Computed values

At the PET-OMat-S (machine-learned potential) level, a (100)-oriented CaGa₂SiN₄ surface (I-42m) (7.4-Å-thick slab) shows a surface energy of 2.12 J/m^2.
At the HISS level, the (0001) surface of ScTi3In3 (P63/m) (4.7 Å film) (remark: doubtful: it includes the strain energy of another functional's geometry) shows a surface energy of 1.25 J/m^2.